crystal & space group & functional & remark & cell volume per atom [Å^3/atom] \\
\hline
Sc$_{8}$Hf$_{2}$Zr & P$\bar{1}$, No. 2 & DFT-PBEsol & doubtful: it relaxed to a cell whose proportions differ from the given one's by over 8% & 23 \\